Q: What does hybrid DFT (HSE06) give for the (010) surface of Sc6As5Se in C2/m (5.7 Å film) (remark: doubtful: it includes the strain energy of another functional's geometry)?
A: The surface formation energy is 1.66 J/m^2.

Task: estimate the PET-MAD-S 1.6+D3(BJ) (machine-learned potential) result for a (010)-oriented surface of monoclinic Zn$_{3}$Hg$_{2}$S$_{4}$Se in Cm (3.9 Å film).
Answer: surface formation energy 0.43 J/m^2

Q: What does PET-MAD-S 1.6 (machine-learned potential) give for a (100)-oriented surface of tetragonal InZn$_{2}$LaMg in I-4m2 (6.6 Å film)?
A: The surface formation energy is 1.13 J/m^2.

Task: estimate the MACE-MPA-0 (machine-learned potential) result for the (100) surface of HfNiGe2 in P4/nmm (7.6 Å film).
Answer: surface formation energy 1.56 J/m^2

Q: What does DFT-PBEsol give for a (11-20)-oriented surface of hexagonal TiPo in P6$_{3}$/mmc (3.7 Å film)?
A: The surface formation energy is 0.57 J/m^2.

Task: estimate the r2SCAN+D3(BJ) result for a (010)-oriented surface of monoclinic ordered MoSi$_{0.5}$Ge$_{1.5}$ in Cm (9.8 Å film) (remark: doubtful: it includes the strain energy of another functional's geometry).
Answer: surface formation energy 2.64 J/m^2

Task: estimate the SevenNet-l3i5 (machine-learned potential) result for a (101)-oriented surface of tetragonal Nb$_{3}$Si$_{2}$ in P4/mbm (6.2 Å film).
Answer: surface formation energy 2.58 J/m^2

Q: What does SevenNet-l3i5 (machine-learned potential) give for a (100) slab of tetragonal DyCu₂Si₂ in I4/mmm, No. 139 (5.9 Å film)?
A: The surface formation energy is 1.53 J/m^2.

Q: What does DFT (r2SCAN) give for the (101) surface of TiAu2 in I4/mmm (12.7 Å film)?
A: The surface formation energy is 1.93 J/m^2.

Task: estimate the PET-OMat-S (machine-learned potential) result for a (100)-oriented surface of rammelsbergite (nickel diarsenide) (11.8 Å film).
Answer: surface formation energy 1.20 J/m^2

Task: estimate the optPBE-vdW result for a (110)-oriented surface of orthorhombic NiPt$_{4}$Fe$_{5}$ in Pmmm (8.6 Å film) (remark: doubtful: it includes the strain energy of another functional's geometry).
Answer: surface formation energy 1.88 J/m^2

Q: What does HISS give for the (311) surface of L12 MnNi3 in Pm-3m (5.3 Å film) (remark: doubtful: it includes the strain energy of another functional's geometry)?
A: The surface formation energy is 1.59 J/m^2.